* Cr-for-Pt substitution in a freestanding 1T-phase PtSe2 monolayer: HSE06 (remark: such sites, shapes and spins missed their lab check) distance from the Cr atom to its nearest neighbour, Se (charge 0) 2.54 Å, Bader charge of the Cr atom (charge 0) 1.24 e, net spin moment (charge -1) 3 μB, distance from the Cr atom to its nearest neighbour, Se (charge -1) 2.55 Å, Bader charge of the Cr atom (charge -1) 1.27 e
* α-GeSe (space group Pnma), Cr on Ge's site: DD-RSH-CAM (remark: this charge state isn't settled) distance from the Cr atom to its nearest neighbour, Se (charge 0) 2.58 Å, displacement of the Cr atom from the lattice site (charge 0) 0.70 Å, distance from the Cr atom to its nearest neighbour, Se (charge -2) 2.58 Å, displacement of the Cr atom from the lattice site (charge -2) 0.89 Å
* cristobalite-like GeSe2 (space group I-42d), Cr on Ge's site: r2SCAN+rVV10 distance from the Cr atom to its nearest neighbour, Se (charge +1) 2.29 Å, displacement of the Cr atom from the lattice site (charge +1) 0.01 Å, distance from the Cr atom to its nearest neighbour, Se (charge 0) 2.31 Å, displacement of the Cr atom from the lattice site (charge 0) 0.02 Å, distance from the Cr atom to its nearest neighbour, Se (charge -1) 2.38 Å, displacement of the Cr atom from the lattice site (charge -1) 0.21 Å
* arsenic selenide (space group C2/m, #12), Cr_i center: DD-RSH-CAM (remark: this charge state isn't settled) distance from the Cr atom to its nearest neighbour, Se (charge +2) 2.60 Å, distance from the Cr atom to its nearest neighbour, As (charge 0) 2.49 Å
* 2H-tungsten diselenide, Cr_W center: DD-RSH-CAM distance from the Cr atom to its nearest neighbour, Se (charge 0) 2.49 Å, displacement of the Cr atom from the lattice site (charge 0) 0.01 Å, distance from the Cr atom to its nearest neighbour, Se (charge -1) 2.49 Å, displacement of the Cr atom from the lattice site (charge -1) 0.09 Å, distance from the Cr atom to its nearest neighbour, Se (charge -2) 2.48 Å, displacement of the Cr atom from the lattice site (charge -2) 0.11 Å